First-principles data

HCl-covered Si(100), 5.1 molecules/nm² adsorbed on the clean p(2×2) buckled-dimer reconstruction, surface unit cell of 1.18 nm² by r2SCAN+rVV10 (remark: a rebuilt layer, which a real surface needn't reach; this method missed its lab check on level shifts) → E_VBM − E_vac for the upper half of the slab -5.97 eV, conduction band minimum of the slab's upper half relative to vacuum -4.42 eV
reaction Hf(NH3)Cp2* → HfCp2* + NH3* on Hf/N-terminated HfN(100) by RPBE//rev-vdW-DF2 (remark: this method puts whole depositions too far uphill) → reaction energy with each species adsorbed separately -0.74 eV
amorphous SiO₂ surface carrying 4.1 × 10¹⁴ OH/cm², band of the antisymmetric deformation of CH3 bonded to O (4 modes per cell) at the reacting site after the step O-H* + O-Hf(OMe)3* → (O)2Hf(OMe)2* + MeOH (earlier: Hf(OMe)4 monomer binds at O-H and loses OMe as MeOH), 1.5 nm² supercell by rev-vdW-DF2 (remark: such values missed their lab check in r2SCAN+rVV10; one small patch, and a learned potential made the glass; the product may have lower forms) → intensity-weighted band centre (harmonic) 1444 cm⁻¹
As segregant at the Σ3 (112)[11̄0] STGB in bcc Mo, optimal segregation site, A = 0.73 nm² per solute atom by r²SCAN → r_min(As–Mo) measured from the solute 2.67 Å, Bader charge of the As solute -0.85 e, Voronoi volume of the As solute 15.9 Å^3
a Ga dangling bond (backed by three As) near the interface of HfO2 on GaAs(110), 1.0 Å into the GaAs from interface 2, the lower (110) face of GaAs against HfO2, total charge 0, reaction: Ga• + H2O → Ga-OH + H by r²SCAN (remark: one path at one site in one model; the released atom ends up bonded, not free; the reactants have a lower arrangement; not checked against measurements) → initial-state energy relative to the isolated neutral dangling bond and gas-phase H₂O -0.06 eV
2H-AlN, V(N)-Zr(Al) complex, charge 0, spin 1, about Cs symmetry, nucleus: Zr with 4 N at 2.10 to 2.86 Å, part of the defect and with the most spin by HSE (remark: hardly checked against measurements for such a metal; much of the isotropic part may be the PAW potential's error; the isotropic part is numerically unsure by about 3 MHz; the orbital term is left out, and may be large; the isotropic part lacks core polarization) → isotropic hyperfine parameter a for zirconium-91 7.32 MHz
the aqueous cleavage of the Si-N bond of Si(NHSiH3)(OH)2-NHSiH3 (a cluster model of silicon nitride) by H2PO4⁻, 3 further explicit waters, etchant at 1 mol/L, an alternative to the lowest path found, associative path by ωB97M-V/SMD//B3LYP-D4 (remark: this method missed its lab check; ωB97M-V's Si-N barriers are far below those from measured etch rates) → largest free energy barrier at 25 °C measured from the reactants or any preceding minimum 56.7 kJ mol⁻¹
reaction H2O* + O* → 2 OH* on Ni/Si-terminated NiSi(111) precovered with 13.0 O per nm², 1.16 nm² surface supercell by r2SCAN+rVV10//rev-vdW-DF2 (remark: the same calculation in rev-vdW-DF2 missed its lab check on clean surfaces' barriers; the surface itself rearranges; the layer rearranges into a lower form than its reference; an adsorbed state may be short-lived; the layer has a lower arrangement that the search missed; may include a further rebuilding of the surface; the products may have a lower form, or attract; the top lies below the separated reactants or products) → reverse activation barrier from the separately adsorbed products -1.35 eV
near-interface Si dangling bond with three Si back-bonds at HfO₂/Si(001), 0.7 Å into the Si from interface 2, the lower (001) face of Si against HfO2, total charge 0, reaction: Si• + H2S → Si-SH + H by HISS (remark: one path at one site in one model; the released atom ends up bonded, not free; the reactants have a lower arrangement; not checked against measurements) → EFS − EIS -0.67 eV
antiferrodistortive SrTiO₃, Pt(Ti) center, charge -1, spin 1/2, about C1 symmetry, nucleus: O with 1 Ti at 1.92 Å, 1 Pt at 2.00 Å and 4 Sr at 2.63 to 2.90 Å, 2.0 Å from the atom with the most spin by HSE (remark: some of the distortion may be the host's own) → p-orbital spin population in the atom's PAW sphere 0.008 electrons
amorphous oxide with a metal composition of In:Ga:Zn = 5:1:6, H atom (neighbours Zn at 1.74 Å (which has 3 O), Zn at 1.75 Å (3 O), Zn at 1.91 Å (3 O); nearest O at 2.73 and 2.82 Å) at an O vacancy holding one H (charge +1; as H on metal; the missing O was bonded to 4 Zn; nearest metals Zn at 1.9 Å, Zn at 1.9 Å, Zn at 1.9 Å, Zn at 2.2 Å and Ga at 3.4 Å) by LAK on r2SCAN geometries (remark: such values missed their lab check, which had only other elements; a learned potential made the glass) → C_Q (e²qQ/h) of ²H -0.044 MHz, EFG tensor asymmetry 0.54
the reactant complex of the gas-phase abstraction Cu(Me-amd) + Cl → Cu(CH3NC(CH2)NCH3) + HCl, doublet; Me-amd: N,N'-dimethylacetamidinate by r2SCAN-D4//ωB97X-D3(BJ) (remark: not checked against measurements) → ΔH(298 K) relative to separated reactants -376.7 kJ mol⁻¹
amorphous In2O3, O atom (neighbours In at 2.10 Å (which has 4 O), In at 2.17 Å (5 O), In at 2.24 Å (6 O), In at 2.41 Å (5 O); 2.57 Å from the defect) at an O vacancy (charge +2; the missing O was bonded to 3 In; nearest metals In at 2.2 Å, In at 2.4 Å, In at 2.6 Å, In at 3.0 Å and In at 3.4 Å) by LAK with a full core hole on r2SCAN geometries (remark: such values missed their lab check; a learned potential made the glass) → O K-edge XAS onset shift vs. the same atom in the defect-free structure -0.07 eV, shift of the intensity-weighted mean energy of the O K-edge absorption vs. the same atom with the defect absent 0.00 eV
isolated neutral La–Pb atom pair, lowest-lying state found, measured from the free-atom dissociation limit by scalar-relativistic CCSD(T) (remark: not checked against measurements; lacks spin-orbit coupling, which matters here; less sure, as one determinant describes the pair poorly) → interatomic potential at 2 Å 7.585 eV
reaction Al(CH3)2Cl* → Al(CH3)Cl* + CH3* on Al-terminated γ-TiAl(110) precovered with 8.8 CH3 per nm², 1.37 nm² surface supercell by optB88-vdW//rev-vdW-DF2 (remark: the same calculation in rev-vdW-DF2 missed its lab check on clean surfaces' barriers; the surface itself rearranges; the layer rearranges into a lower form than its reference; an adsorbed state may be short-lived; the layer has a lower arrangement that the search missed; the barrier may be too high, as the path starts above the reactants' lowest state; the saddle has no imaginary mode on a rigid slab; counts from the reactant's rearranged layer; the top may be too high, as its layer is in a higher form than the reactant's; the search may have missed a lower arrangement of the layer; may include a further rebuilding of the surface; the layer is metastable; DFT didn't follow the whole path) → barrier height from the adsorbed reactant to the transition state 0.53 eV
TiSi2 [Cmcm], Os migration by the interstitial mechanism, axes a < c < b by RPBE on r2SCAN geometries (remark: not checked against measurements) → Em along [100] 3.18 eV, upper-bound migration barrier for diffusion in the (010) plane 3.33 eV, upper-bound activation energy for migration in three dimensions 4.44 eV, formation energy of the highest transition state for Os migration, referenced to bulk Os 4.59 eV